formula, system, method, remark, Mo–H bond length [angstrom], Mo–O bond length [angstrom], d_min(Mo–Mo) [angstrom], largest bond length d(Mo–Mo) [angstrom], Mo–Br bond length to the adsorbate [angstrom]
"Mo(110), with half a layer of O in threefold hollows (2×1)", "surface Mo atom (bonded to H, O and 10 Mo, and to Br of the adsorbate; 1.1 Å below the adsorbate-free surface's top heavy atom) beside reacted HBr (split into Br (on Mo) and H (on Mo)), coverage 0.89 per nm²", r2SCAN+rVV10, other products may be lower, 2.08, 2.09, 2.67, 3.20, 2.64